crystal	symmetry	method	remark	result
CaAg2Ge2	I4/mmm	r2SCAN	metallic, and in good metals electrons carry most of the heat	electronic heat conductivity λ_e at 300 K by the Wiedemann–Franz–Lorenz law 63 W/m-K; Pugh ratio (K/G) 2.27; longitudinal sound velocity 4.24 km s⁻¹; transverse speed of sound 2.23 km s⁻¹; Debye-averaged speed of sound 2.50 km s⁻¹; Debye temp. 272 K; lower limit of lattice thermal conductivity 0.65 W/m-K
Ti3Rh2Au3 intermetallic	P-62m	r2SCAN	-	average interband dielectric loss factor ε″ over the 800–2500 nm band 45